First-principles data

We ran r2SCAN+SOC on BiMnO₃ (#221) and found that its density of states within about 0.2 eV of the Fermi energy is 0.255 states/eV per atom, its largest local magnetic moment (spin contribution) is 3.574 Bohr magnetons and its largest orbital moment magnitude on any atom is 0.017 Bohr magnetons. Measurements on BiMnO3 (monoclinic perovskite, C2) find an ordered moment of 3.2 μB (for Mn, 20 K, neutron powder diffraction).
When ScSi₄V₂ (#139) (at 8 GPa) is calculated with PBEsol, the density of states within about 0.2 eV of the Fermi energy is 0.614 states/eV per atom.
When CuHfPb (#194) is calculated with PBEsol (remark: doubtful), the density of states within about 0.2 eV of the Fermi energy is 0.359 states/eV per atom.
When PdSc₂Zr (#123) is calculated with N12-SX, the density of states within about 0.2 eV of the Fermi energy is 0.702 states/eV per atom and the mean Fermi speed is 4.015 10⁵ m/s.
We ran LDA on AsAu₂Ca₂Sb (#156) and found that its density of states within about 0.2 eV of the Fermi energy is 0.055 states/eV per atom.
When Ca₄In₃Mg (#166) is calculated with PBEsol+SOC, the density of states within about 0.2 eV of the Fermi energy is 0.485 states/eV per atom.
We ran PBEsol on InNi₄U (#216) (+1.5% uniaxial strain along [110], other dimensions held) and found that its density of states within about 0.2 eV of the Fermi energy is 1.558 states/eV per atom, its spin polarization ratio near the Fermi energy is 38.41 %, its largest local magnetic moment (spin contribution) is 0.404 Bohr magnetons, its E_strain is 2.809 meV per atom and its uniaxial stress (+ tensile, − compressive) is 3.797 GPa.
When Co₂Si₂Ta (#139) is calculated with MVS, the density of states within about 0.2 eV of the Fermi energy is 0.503 states/eV per atom.
When Ti3Nb3Ge4 (Amm2) (+2% biaxial strain in the (001) plane, other dimensions held) is calculated with PBEsol, the density of states within about 0.2 eV of the Fermi energy is 0.419 states/eV per atom, the E_strain is 13.84 meV per atom and the average in-plane stress (tensile positive) is 6.853 GPa.
When GaNNb₃ (#63) is calculated with r2SCAN+SOC, the density of states within about 0.2 eV of the Fermi energy is 0.464 states/eV per atom.
We ran PBEsol on HgMgPdZr (#216) and found that its density of states within about 0.2 eV of the Fermi energy is 0.528 states/eV per atom, its mean Fermi speed is 5.060 10⁵ m/s, its VRH shear modulus G is 33.27 GPa, its modulus of elasticity (Hill average) is 91.15 GPa, its second-order elastic constant C11 is 139.9 GPa and its second-order elastic constant C12 is 105.0 GPa.
When AgBiSr₂ (#123) (started as P4/mmm (form 1)) is calculated with AM05, the density of states within about 0.2 eV of the Fermi energy is 0.502 states/eV per atom and the mean Fermi speed is 6.706 10⁵ m/s.
When InSb₂Sn (#123) (-3% biaxial strain in the (001) plane) is calculated with HSE06 (remark: doubtful: the k-mesh, or the interpolation on it, may be too coarse), the density of states within about 0.2 eV of the Fermi energy is 0.444 states/eV per atom and the mean Fermi speed is 9.300 10⁵ m/s.
We ran HSE06 on AlGaPd₂Sr (#119) and found that its density of states within about 0.2 eV of the Fermi energy is 0.409 states/eV per atom.
When Al₅Cu₃Ru (#119) (+2.4% uniaxial strain along [100]) is calculated with LDA, the density of states within about 0.2 eV of the Fermi energy is 0.481 states/eV per atom.
We ran BEEF-vdW on Co₂Ni₅Ru₂ (#12) and found that its density of states within about 0.2 eV of the Fermi energy is 1.342 states/eV per atom, its spin polarization ratio near the Fermi energy is -11.27 % and its largest local magnetic moment (spin contribution) is 1.327 Bohr magnetons.